DFT results

1. oxygen interstitial close to the amorphous Al2O3/amorphous SiO2 interface, on the a-SiO2 side, 5.5 Å from interface 1, bonds to Si: 2 at charge +1, 2 at charge -2: TASK (remark: one site in one model; includes a wider rearrangement of the stack; the defect moves or rebonds away from this site; not converged with the cell's size; its depth differs with its charge; the same calculation in HSE06 missed its lab check) (0/-2) charge transition level above the a-Al2O3 VBM 0.51 eV
2. interstitial O near the interface of Al2O3 on Al0.25Ga0.75N(0001), 4.8 Å into the Al0.25Ga0.75N from interface 1, the Ga face, (0001), of Al0.25Ga0.75N against Al2O3, bonded to 2 Al + 2 Ga at charge +2, bonded to 3 Al at charge -2: HSE06 (remark: one site in one model; a metastable level; includes a wider rearrangement of the stack; the defect moves or rebonds away from this site; this method missed its lab check) (+1/0) charge transition level above the a-Al2O3 VBM 1.17 eV, EC − Et (+1/0, a-Al2O3) 4.26 eV, (0/-1) charge transition level above the VBM of Al0.25Ga0.75N 3.67 eV, E_CBM(Al0.25Ga0.75N) − ε(0/-1) 0.04 eV, (0/-1) charge transition level above the a-Al2O3 VBM 3.88 eV, EC − Et (0/-1, a-Al2O3) 1.56 eV
3. an O vacancy near the interface of amorphous Al2O3 on bixbyite In2O3(001), 3.0 Å into the amorphous Al2O3 from interface 1, at a site bonded to 3 Al: HSE06 (remark: one site in one model; one charge is only metastable; not converged with the cell's size; a lower structure may be missing; this method missed its lab check) (+2/0) charge transition level above the a-Al2O3 VBM 4.12 eV, EC − Et (+2/0, a-Al2O3) 1.32 eV
4. oxygen interstitial close to the amorphous ZrO2/amorphous Al2O3 interface, distance to interface 1 = 0.9 Å, in a-Al2O3, local coordination 2 Al + 1 Zr at q = +2, 3 Al at q = -2: HSE06 (remark: one site in one model; a metastable level; the defect moves or rebonds away from this site; not converged with the cell's size; this method missed its lab check) (+1/0) charge transition level above the a-Al2O3 VBM 1.00 eV, EC − Et (+1/0, a-Al2O3) 4.43 eV
5. interstitial O near the interface of Al2O3 on 4H-SiC(0001), 0.4 Å into the amorphous Al2O3 from interface 2, the C face, (000-1), of 4H-SiC against Al2O3, bonded to 3 Si at charge +2, bonded to 2 Al + 1 C at charge -2: HSE06 (remark: one site in one model; a metastable level; includes a wider rearrangement of the stack; the defect moves or rebonds away from this site; its depth differs with its charge; this method missed its lab check) (+1/0) charge transition level above the a-Al2O3 VBM 3.79 eV, EC − Et (+1/0, a-Al2O3) 1.65 eV
6. interstitial H near the interface of amorphous Al2O3 on ZnO(11-20), distance to interface 1 = 1.9 Å, in a-Al2O3, CN(O) = 1 at q = +1, CN(Al) = 1 at q = -1: HSE06 (remark: one site in one model; one charge is only metastable; this method missed its lab check) (+1/-1) charge transition level above the a-Al2O3 VBM 3.42 eV, EC − Et (+1/-1, a-Al2O3) 2.01 eV
7. V_O near the orthorhombic Hf0.5Zr0.5O2(100)/amorphous Al2O3 interface, in orthorhombic Hf0.5Zr0.5O2, 4.6 Å from interface 2, at a mixed 1Hf/2Zr coordinated site: HSE06 (remark: one site in one model; a metastable level; this method missed its lab check) (-1/-2) charge transition level above the a-Al2O3 VBM 4.49 eV, EC − Et (-1/-2, a-Al2O3) 0.94 eV
8. In on P's site near the interface of Al2O3 on In-terminated InP(001), 7.8 Å into the InP from interface 2, the lower cation-terminated (001) face of InP against Al2O3, at a site bonded to 4 In: HSE06 (remark: one site in one model; this method missed its lab check) (+1/0) charge transition level above the a-Al2O3 VBM 1.83 eV, EC − Et (+1/0, a-Al2O3) 3.61 eV, (0/-1) charge transition level above the VBM of InP 0.94 eV, E_CBM(InP) − ε(0/-1) 0.38 eV, (0/-1) charge transition level above the a-Al2O3 VBM 2.18 eV, EC − Et (0/-1, a-Al2O3) 3.26 eV